DFT results

* Ba3Be4Si4B4O21 (P21): r2SCAN (remark: without LO-TO splitting) highest zone-center phonon frequency 1205 cm-1
* Ni$_2$AlGe$_2$ (P3m1): r²SCAN+rVV10 density 7.05 g/cm³, energy above competing phases 119 meV/atom, cohesive energy 4.60 eV/atom, states at Fermi level 0.40 per eV per atom
* Ca$_2$Nb$_2$O$_7$ (Cc): r2SCAN (remark: without LO-TO splitting) highest zone-center phonon frequency 885 cm-1
* CaScO(BO3) (Pnma): r2SCAN net magnetic moment 0.00 μB/atom
* TiIr2Be (Fm-3m): r2SCAN formation energy -0.89 eV/atom
* Be$_2$AlVO$_6$ (C2): G₀W₀@r²SCAN calculated least direct gap by G0W0 with spin-orbit coupling 3.39 eV, calculated excess of the least direct gap over the band gap by G0W0 with spin-orbit coupling 0.00 eV
* AgZnInF$_6$ (R3): HSE06 calculated band gap 4.11 eV
* Na3CaLaN (P3m1), (0001) surface: r²SCAN+rVV10 surface energy 0.42 J/m2
* SnP$_2$O$_7$ (P6$_3$/m): G₀W₀@r²SCAN (with r²SCAN's spin-orbit coupling added) calculated least direct gap by G0W0 with spin-orbit coupling 7.98 eV, calculated excess of the least direct gap over the band gap by G0W0 with spin-orbit coupling 0.00 eV
* MgGeTe2 (P3m1): r²SCANh formation energy -0.49 eV/atom
* kyanite (Al$_2$SiO$_5$) (P$\bar{1}$): r2SCAN shear modulus 134 GPa, Young's modulus 327 GPa; vs experimental value: shear modulus = 96.6 GPa (kyanite, 298 K); Al2SiO5 (sillimanite, Pnma): Young's modulus = 236 GPa (single crystal, isotropic average)
* Hf3CuSi3As3 (P4/nmm): r2SCAN density 8.90 g/cm³, energy above competing phases 13 meV/atom, cohesive energy 5.25 eV/atom, states at Fermi level 0.19 per eV per atom
* Cd$_5$OS$_4$ (I$\bar{4}$m2): r2SCAN lattice thermal conductivity in its best direction at 300 K by the Boltzmann equation in r2SCAN 6.86 W/(m K), share of the lattice thermal conductivity in r2SCAN at 300 K that is left in grains of 50 nm 46 %
* KVWO$_6$ (Pnma): r2SCAN volume 14.1 Å³/atom
* MnFeCo$_6$ (P4/mmm): r2SCAN largest atomic moment 3.39 μB, magnetisation 2.28 T, size of the spin polarisation at Fermi level 68 %, lead of parallel spins over the best other order 136 meV per magnetic atom
* MgCu$_6$Ga$_6$ (Immm): r2SCAN volume 14.1 Å³/atom